{"formula": "Hf2S2SeTe", "sg": "Cm", "case": "Cm order with 50% unlike pairs", "xc": "B1WC", "remark": "doubtful: it includes the strain energy of another functional's geometry", "total energy minus that of the Pm configuration in which 60% of pairs are unlike [meV per atom]": -11.43}